First-principles data

Crystal & Symmetry & Case & Method & Shortest B-Ni distance [Å] & Shortest B-Si distance [Å] & Distance of B from the nearest ideal Ni site [Å] & Length of B's hop [Å] \\
\hline
Ni$_2$Si & Pnma & diffusion of interstitial B, rate-limiting transition state for 3D diffusion, B with 5 Ni and 2 Si neighbors & r²SCAN & 1.78 & 2.19 & 1.25 & 2.62 \\